Calculated properties

According to GLLB-SC, B2SbAs (Cm) (+2% uniaxial strain along [100]) has a calculated minimum vertical band gap of 0.799 eV. At the MACE-MPA-0 (machine-learned potential) level, CoNi3SiGe (P3m1, #156) shows a ΔEf of -0.35 eV per atom. According to r²SCAN, Cu2HgSiS4 (I-42m, #121) (pressure: 8 GPa) has a reciprocal of the direction-averaged inverse hole effective mass of 0.505 m_e. According to PET-OMat-S (machine-learned potential), Mn2FeZnC (P4/mmm, #123) has a stiffness matrix element C44 of 59.10 GPa, a ν_VRH of 0.295, an isotropic aggregate VP of 5.772 km s⁻¹, a S-wave velocity of the polycrystalline material of 3.113 km s⁻¹ and a Debye temperature ΘD from the average sound velocity of 464.2 K. At the PBEsol level, CsTlNaYCl6 (F-43m, #216) (remark: doubtful) shows a minimum optical phonon frequency ω_min at the Γ point (imaginary modes negative) of -57.20 cm^-1. According to HSE06@PBE, Li2CN2 (lithium cyanamide) (I4/mmm, #139) (-1% equibiaxial strain in (001)) has a calculated minimum vertical band gap of 4.868 eV. According to PBEsol, W4IrRh3 (Fmm2, #42) has a mean atomic volume of 14.5 Å³ per atom. According to PBEsol, VGa2O4 (Imma, #74) has a mean atomic volume of 10.6 Å³ per atom. At the r²SCAN level, Y4SeO2 (R-3m) (+1% biaxial strain in the (11-20) plane, other dimensions held) shows a DOS near EF (about ±0.2 eV) of 0.432 states/eV per atom, an E_strained − E_unstrained of 2.623 meV per atom and a mean in-plane stress σ∥ (positive = tensile) of 2.086 GPa. Measurements on GaCuS2 (chalcopyrite, I-42d) find a band gap of 2.5 eV. At the HSE06 level, GaCuS2 (R-3m) shows a calculated VBM–CBM gap of 1.62 eV. According to PET-OMAD-S (machine-learned potential), AgBiTe2 (silver bismuth telluride) (P4/mmm, #123) has an energy relative to the R3m phase of -80.22 meV per atom. In experiments on Mg2Si (Fm-3m), the bulk modulus is 57 GPa. At the r²SCAN level, antifluorite magnesium silicide shows a compression modulus of 59 GPa.